Compound  Case  Method  Remark  Result
amorphous oxide of Ga and Zn in the atomic ratio 1:1  Ga atom (bonded to 4 O; 3.84 Å from the defect) at interstitial H (charge -1; as H on metal; nearest metals Zn at 1.6 Å, Zn at 2.2 Å, Zn at 2.4 Å, Zn at 2.8 Å and Ga at 2.8 Å)  HSE06 on r2SCAN geometries  such values missed their lab check; a learned potential made the glass; usually not the lowest form at this charge; includes a lasting rearrangement of the glass  quadrupole interaction constant C_Q of the ⁷¹Ga nucleus -11.0 MHz
amorphous 1:4:1 indium-gallium-zinc oxide  Ga atom (bonded to 4 O; 3.96 Å from the defect) at an O vacancy holding one H (charge +1; as H on metal; the missing O was bonded to 2 Ga and 1 Zn; nearest metals Ga at 1.7 Å, Ga at 2.2 Å, Zn at 2.7 Å, Ga at 2.9 Å and Ga at 3.5 Å)  LAK on r2SCAN geometries  such values missed their lab check; a learned potential made the glass; the sign means little, as η is near 1  quadrupole interaction constant C_Q of the ⁷¹Ga nucleus -17.8 MHz
amorphous 2:1:3 indium-gallium-zinc oxide  Ga atom (bonded to 4 O; 2.96 Å from the defect) at an O vacancy holding one H (charge -1; as H on metal; the missing O was bonded to 1 In and 3 Zn; nearest metals In at 1.6 Å, Zn at 2.0 Å, Zn at 2.0 Å, Zn at 2.2 Å and Zn at 3.1 Å)  r²SCAN  such values missed their lab check; a learned potential made the glass; it may ionize in a larger cell; metals trap two of the electrons, and in HSE06 such forms are almost never as stable as charge +1  quadrupole interaction constant C_Q of the ⁷¹Ga nucleus -15.7 MHz; EFG tensor asymmetry 0.70
amorphous oxide of Ga and Zn in the atomic ratio 1:2  Ga atom (bonded to 4 O at 1.82 to 1.92 Å) (the higher in coupling of 2 such), quenched sample no. 6, free of defects  HSE06 on r2SCAN geometries  such values missed their lab check; a learned potential made the glass  quadrupole interaction constant C_Q of the ⁷¹Ga nucleus 15.5 MHz
amorphous In-Ga oxide (In:Ga = 1:5)  Ga atom (bonded to 4 O; 3.60 Å from the defect) at an O vacancy holding one H (charge +1; as H on metal; the missing O was bonded to 1 In and 2 Ga; nearest metals Ga at 1.7 Å, In at 2.2 Å, Ga at 2.8 Å, Ga at 3.0 Å and Ga at 3.3 Å)  HSE06 on r2SCAN geometries  such values missed their lab check; a learned potential made the glass; includes a lasting rearrangement of the glass  quadrupole interaction constant C_Q of the ⁷¹Ga nucleus -22.7 MHz
amorphous oxide of Ga and Zn in the atomic ratio 1:5  Ga atom (bonded to 4 O; 3.07 Å from the defect) at an O vacancy with one H 2.6 Å away (charge -1; as H on metal; the missing O was bonded to 1 Ga and 2 Zn; the metals nearest to the vacant site are Zn at 1.4 Å, Zn at 1.5 Å, Zn at 1.8 Å, Ga at 2.5 Å and Zn at 2.9 Å)  r²SCAN  such values missed their lab check; a learned potential made the glass; it may ionize in a larger cell; metals trap two of the electrons, and in HSE06 such forms are almost never as stable as charge +1  quadrupole interaction constant C_Q of the ⁷¹Ga nucleus 9.3 MHz; EFG tensor asymmetry 0.47
amorphous In-Ga-Zn oxide (In:Ga:Zn = 2:1:2)  Ga atom (neighbours O at 1.89, 1.92, 1.92 and 1.98 Å; H at 1.75 Å; nearest metal Ga at 2.98 Å; 1.75 Å from the defect) at interstitial H (charge -1; as H on metal; nearest metals Ga at 1.7 Å, In at 1.8 Å, Zn at 3.0 Å, In at 3.0 Å and Zn at 3.1 Å)  LAK on r2SCAN geometries  such values missed their lab check; a learned potential made the glass; usually not the lowest form at this charge; includes a lasting rearrangement of the glass  quadrupole interaction constant C_Q of the ⁷¹Ga nucleus 17.1 MHz; EFG tensor asymmetry 0.12
amorphous 1:3:2 indium-gallium-zinc oxide  Ga atom (bonded to 4 O; 3.47 Å from the defect) at interstitial H (charge +1; as a hydroxyl; nearest metals Ga at 2.4 Å, Zn at 2.6 Å, In at 3.0 Å, Ga at 3.1 Å and Zn at 3.3 Å)  HSE06 on r2SCAN geometries  such values missed their lab check; a learned potential made the glass; the sign means little, as η is near 1  quadrupole interaction constant C_Q of the ⁷¹Ga nucleus 12.9 MHz
non-crystalline Ga2O3  Ga atom (bonded to 4 O; 3.27 Å from the defect) at an O vacancy (charge +2; the missing O was bonded to 3 Ga; nearest metals Ga at 2.1 Å, Ga at 2.2 Å, Ga at 3.0 Å, Ga at 3.1 Å and Ga at 3.3 Å)  LAK on r2SCAN geometries  such values missed their lab check; a learned potential made the glass  quadrupole interaction constant C_Q of the ⁷¹Ga nucleus 16.9 MHz
amorphous oxide of Ga and Zn in the atomic ratio 5:1  Ga atom (bonded to 4 O; 3.95 Å from the defect) at interstitial H (charge -1; as a hydroxyl; nearest metals Ga at 2.3 Å, Ga at 2.4 Å, Ga at 2.6 Å, Ga at 2.7 Å and Zn at 3.1 Å)  LAK on r2SCAN geometries  such values missed their lab check; a learned potential made the glass; metals trap two of the electrons  quadrupole interaction constant C_Q of the ⁷¹Ga nucleus 13.0 MHz
amorphous oxide of In and Ga in the atomic ratio 1:2  Ga atom (bonded to 4 O at 1.80 to 1.91 Å) (the 2nd highest in coupling of 3 such), quenched sample no. 7, free of defects  r²SCAN  such values missed their lab check; a learned potential made the glass  quadrupole interaction constant C_Q of the ⁷¹Ga nucleus 15.5 MHz; EFG tensor asymmetry 0.84
amorphous oxide of Ga and Zn in the atomic ratio 2:1  Ga atom (bonded to 4 O; 3.72 Å from the defect) at an O vacancy (charge +2; the missing O was bonded to 3 Ga and 1 Zn; nearest metals Ga at 2.4 Å, Ga at 2.4 Å, Ga at 2.5 Å, Zn at 2.7 Å and Zn at 3.0 Å)  LAK on r2SCAN geometries  such values missed their lab check; a learned potential made the glass; includes a lasting rearrangement of the glass  quadrupole interaction constant C_Q of the ⁷¹Ga nucleus -19.0 MHz
amorphous 1:3:6 indium-gallium-zinc oxide  Ga atom (bonded to 4 O; 2.44 Å from the defect) at interstitial H (charge +1; as a hydroxyl; nearest metals Ga at 2.4 Å, Ga at 2.5 Å, Zn at 2.8 Å, In at 3.4 Å and Zn at 3.5 Å)  r²SCAN  such values missed their lab check; a learned potential made the glass  quadrupole interaction constant C_Q of the ⁷¹Ga nucleus 20.4 MHz; EFG tensor asymmetry 0.85
amorphous 3:2:1 indium-gallium-zinc oxide  Ga atom (bonded to 5 O at 1.84 to 2.09 Å), quenched sample no. 8, free of defects  r²SCAN  such values missed their lab check; a learned potential made the glass; the sign means little, as η is near 1  quadrupole interaction constant C_Q of the ⁷¹Ga nucleus 17.1 MHz; EFG tensor asymmetry 0.90
amorphous 2:3:1 indium-gallium-zinc oxide  Ga atom (bonded to 5 O; 3.55 Å from the defect) at an O vacancy (charge 0; the missing O was bonded to 2 In, 1 Ga and 1 Zn; nearest metals In at 1.9 Å, Ga at 2.2 Å, Zn at 2.4 Å, In at 2.8 Å and Ga at 3.5 Å)  LAK on r2SCAN geometries  such values missed their lab check; a learned potential made the glass  quadrupole interaction constant C_Q of the ⁷¹Ga nucleus -23.9 MHz
amorphous 1:1:2 indium-gallium-zinc oxide  Ga atom (with a share of the trapped electrons; neighbours O at 1.89, 1.91 and 1.92 Å; nearest metal Zn at 2.45 Å; 3.36 Å from the defect) at interstitial H (charge -1; as a hydroxyl; nearest metals Zn at 2.5 Å, Zn at 2.6 Å, Ga at 2.7 Å, In at 2.9 Å and Zn at 3.0 Å)  r²SCAN  such values missed their lab check; a learned potential made the glass; metals trap two of the electrons, and in HSE06 such forms are almost never as stable as charge +1; includes a lasting rearrangement of the glass  quadrupole interaction constant C_Q of the ⁷¹Ga nucleus -20.6 MHz; EFG tensor asymmetry 0.35